| formula | symmetry | method | shortest distance from S to its first shell of neighbours [Å] | longest distance from S to its first shell of neighbours [Å] |
|---|---|---|---|---|
| MoW3S3Se5 | #8 | PBE+D3(BJ) | 2.406 | 2.418 |
| ZrHf3S8 | #12 | PBE+D3(BJ) | 2.532 | 2.555 |